Q: What does r2SCAN+U give for the (010) surface of InV2O6 in P-1 (ending in O over V)?
A: The surface energy σ is 0.85 J m-2.

Task: estimate the DFT-r2SCAN result for the (011) surface of LaPd5Si2 in Immm (ending in half a plane of La over Pd).
Answer: surface energy σ 1.67 J m-2

Q: What does r2SCAN+U give for the (100) surface of Y3Ti4O12 in Pnma (ending in 2 O over Y and O)?
A: The surface energy σ is 1.22 J m-2.

Task: estimate the DFT-r2SCAN result for a PdAl<sub>2</sub>(110) slab in Fm-3m (top layer a half-occupied layer of PdAl<sub>2</sub>, then PdAl<sub>2</sub>).
Answer: surface energy σ 1.47 J m-2

Task: estimate the DFT-r2SCAN result for an Y<sub>2</sub>PdSi<sub>3</sub>(001) slab in Fmmm (top layer a half-occupied layer of Y, then 2 Si).
Answer: surface energy σ 1.70 J m-2

Task: estimate the DFT-r2SCAN result for a MnCuAs(001) slab in Pnma (top layer Mn, then As).
Answer: surface energy σ 0.96 J m-2

Q: What does DFT-r2SCAN give for the (100) surface of Nd2Ni2In in P4/mbm (ending in Nd over Ni)?
A: The surface energy σ is 1.26 J m-2.

Task: estimate the DFT-r2SCAN result for the (001) surface of Fe2AlB2 in Cmmm (ending in half a plane of Fe over AlB2).
Answer: surface energy σ 3.03 J m-2

Q: What does r2SCAN+rVV10 give for the (11-2) surface of La3Y2ScTe6 in C2/m (ending in La3Y2ScTe6 over La3Y2ScTe6)?
A: The surface energy σ is 0.52 J m-2.

Task: estimate the DFT-r2SCAN result for a CaNiAl<sub>9</sub>(10-10) slab in P6<sub>3</sub>/mmc (top layer a half-occupied layer of Ca, then Al).
Answer: surface energy σ 1.02 J m-2

Q: What does DFT-r2SCAN give for the (100) surface of C15 ZrFe2 in Fd-3m (ending in half a plane of Zr over 2 Fe)?
A: The surface energy σ is 2.50 J m-2.

Task: estimate the DFT-r2SCAN result for a La<sub>4</sub>Co<sub>2</sub>Sn<sub>5</sub>(20-1) slab in C2/m (top layer a half-occupied layer of Sn, then La).
Answer: surface energy σ 0.82 J m-2

Q: What does r2SCAN+rVV10 give for a TlCdBr<sub>3</sub>(001) slab in Pnma (top layer Br, then Tl)?
A: The surface energy σ is 0.24 J m-2.

Task: estimate the DFT-r2SCAN result for a CoNi<sub>2</sub>(011) slab in Immm (top layer a half-occupied layer of Co, then Ni).
Answer: surface energy σ 2.83 J m-2

Q: What does r2SCAN+rVV10 give for the (001) face of C15H10AgN5O4 in P2_1 (top layer H (out of CH), then H, C, C (out of CH) and H)?
A: The surface energy σ is 0.14 J m-2.

Task: estimate the DFT-r2SCAN result for a Sr<sub>2</sub>(O<sub>2</sub>)F<sub>2</sub>(001) slab in C2/m (top layer F, then Sr).
Answer: surface energy σ 0.46 J m-2